Calculated properties

When one Cl2 molecule in densified amorphous SiO2 (at one cell's lowest site, centred 2.18 Å from the nearest atom of the undisturbed glass, closest contact Cl to O 2.44 Å, at rest) is calculated with r2SCAN+rVV10 (remark: the glass is a bond-switching model; for the intact gas, which may also react with the glass), the Bader charge q_mol of the molecule is -0.04 e, the intramolecular bond distance is 1.964 Å, the displacement of the most displaced atom of the amorphous host is 0.47 Å and the strain energy E_strain of the host glass is 0.54 eV. We ran r2SCAN+rVV10 on one HF molecule in a-C:H network whose H atomic fraction is 36% (represented by C96H54) (static structure, most stable location in one simulation box, center-to-nearest-atom distance in undisturbed glass: 2.1 Å, shortest contact: H···C 1.97 Å) (remark: the glass is a bond-switching model) and found that its Bader charge q_mol of the molecule is -0.09 e, its intramolecular bond distance is 0.962 Å, its displacement of the most displaced atom of the amorphous host is 0.05 Å and its strain energy E_strain of the host glass is 0.01 eV. When one H2O molecule in methylated silica glass (SiCOH) with three Si atoms for every two methyl groups (simulation cell Si27C18O45H54) (at one cell's bottleneck, in a ring of 7 Si and 7 O atoms, centred 2.22 Å from the nearest atom of the undisturbed glass, closest contact H to H 1.95 Å, at the transition state) is calculated with r2SCAN+rVV10 (remark: the glass is a bond-switching model; a lower path may be missing), the Bader charge q_mol of the molecule is -0.03 e, the r_max (longest bond in the molecule) is 0.965 Å, the displacement of the most displaced atom of the amorphous host is 0.51 Å and the strain energy E_strain of the host glass is 0.32 eV. When one HCl molecule in organosilica glass (SiCOH) with equimolar CH3 and Si (model composition Si22C22O33H66) (transition-state geometry, bottleneck of one simulation cell, centered 1.66 Å from the nearest atom of the unperturbed host, shortest guest–host contact 1.85 Å (H···H)) is calculated with r2SCAN+rVV10 (remark: the glass is a bond-switching model; a lower path may be missing), the Bader charge q_mol of the molecule is 0.00 e, the intramolecular bond distance is 1.281 Å, the displacement of the most displaced atom of the amorphous host is 1.35 Å and the strain energy E_strain of the host glass is 0.25 eV.